DFT results

Within r²SCAN, Gd3ScO6 (space group Ia-3) is found to have a formation energy of -3.7 eV per atom.
Within HSE06, RuW7Si16O48 (space group C2) is found to have a formation energy of -2.4 eV per atom.
NdPt2Zn9 (space group I41/amd) was studied in r²SCAN, where its formation energy equals -0.5 eV per atom.
Within r²SCAN, PrScO3 (space group Pnma) is found to have a formation energy of -3.8 eV per atom.